a 6-atom Co cluster on α-cristobalite SiO2(101) with 2.4 OSiMe3 and 2.4 OH per nm², lowest form found, unreacted with the surface
functional: GGA-PBEsol
remark: the same calculation in r2SCAN+rVV10 missed its lab check; may include a change of the surface itself; an atom lies within the surface; a lower flat form between the capping groups may have been missed; rests on an intact structure that is metastable against reacting with the surface; a cluster changed between flat and heaped in this method; the flat form may be barely stable, or a saddle; the flat form isn't level
excess energy per atom relative to the bulk metal: 2.41 eV
binding energy per atom relative to free atoms (positive = bound): 3.41 eV
E_frag (4 + 2 atoms, fragments adsorbed): 3.54 eV
E_frag (3 + 3 atoms, fragments adsorbed): 3.48 eV